DFT results

Compound  Case  Theory  Remark  Result
diamond cubic silicon  interstitial Ni next to In on a lattice site, net spin 1 μB at charge 0 and 0 μB at charge -1, in a metastable form at charge 0  DD-r²SCAN  depends on the cell's size; such values missed their lab check  relaxation energy in charge state 0, from the equilibrium geometry of charge state -1 0.02 eV; S (q = 0, from the q = -1 geometry) 0.94; accepting-mode phonon energy ħΩ for charge state 0, along the 0/-1 configuration coordinate 21 meV; relaxation energy in charge state -1, from the equilibrium geometry of charge state 0 0.03 eV; S (q = -1, from the q = 0 geometry) 1.1; accepting-mode phonon energy ħΩ for charge state -1, along the 0/-1 configuration coordinate 23 meV
O vacancy in the vicinity of the a-HfO2/a-La2O3 interface  5.2 Å into the amorphous HfO2 from interface 2, at a site bonded to 3 Hf  r2SCAN  one site in one model; not converged with the cell's size; the same calculation in HSE06 missed its lab check  effective electron correlation energy, U_eff, of the defect in charge state -1 0.25 eV
a free-standing (101) film of 6 cation layers cut from rutile (P42/mnm) GeO2  2×1 cell, with 2 × (O replaced by 2 F) on each face per 46 Å² cell  r²SCAN+rVV10  not checked against measurements  average cation Bader charge in cation layer 1 from the surface (averaged over both surfaces) 2.58 e; average cation Bader charge in cation layer 2 from the surface (averaged over both surfaces) 2.59 e; average cation Bader charge in cation layer 3 from the surface (averaged over both surfaces) 2.59 e
N_O + H near the interface of amorphous SiO2 on amorphous InGaZnO4  3.0 Å into the amorphous InGaZnO4 from interface 1  r2SCAN  one site in one model; includes a wider rearrangement of the stack; an unsure charge correction; the passivant doesn't stay bonded at the defect; not checked against measurements  binding energy (positive if bound) relative to interstitial H 6.0 Å into the amorphous InGaZnO4, Fermi level at the VBM of amorphous InGaZnO4 0.16 eV; hydrogen binding energy with respect to interstitial H 6.0 Å into amorphous InGaZnO4 (positive = bound), Fermi level in the middle of the amorphous InGaZnO4 band gap 0.16 eV
AlN(10-10), with one OH on each top Al and one H on each top N  band of the antisymmetric C-H stretch of CH3 bonded to N (the higher in wavenumber of 2 such; 5 modes per cell) at the reacting site after the step O-H* + Hf(NMe2)4 → O-Hf(NMe2)3* + HNMe2, 0.9 nm² cell  PBEsol  the product may have lower forms  intensity-weighted centroid of the harmonic frequencies 2984 cm⁻¹
the reaction Al(acac)Cl2* → AlCl2* + acac* on Al/Cu-terminated θ-CuAl2(101)  acac: acetylacetonate  r²SCAN+rVV10//rev-vdW-DF2  this method puts whole depositions too far uphill  ΔE of reaction with adsorbates at infinite separation 0.37 eV
otherwise unpassivated Ge(001)-(2×1)  reaction SiCl3* → SiCl2* + Cl* (decomposition of an adsorbed fragment; the group's Cl moves to a surface Ge atom that is two bonds from its site, and its Si atom bonds to a surface Ge atom that is two bonds from its site) at the two atoms of one dimer (Ge-SiCl3 and Ge-Cl), 2.56 nm² cell  HSE06-D3(BJ)//r²SCAN+rVV10  not checked against measurements; a state with two lone dangling bonds may have a lower, spin-polarized form  energy change of the reaction 0.49 eV
the reaction cyclo[C(CHCH2)CHCHCHCH]* → cyclo[C(CCH2)CHCHCHCH]* + H* on Ru/Si-terminated CsCl-type RuSi(110) precovered with 14.4 Si per nm²  0.97 nm² cell  optB88-vdW//rev-vdW-DF2  not checked against measurements; the surface itself rearranges; the layer rearranges into a higher form than its reference, and a lower one may exist  ΔE of reaction with adsorbates at infinite separation 0.23 eV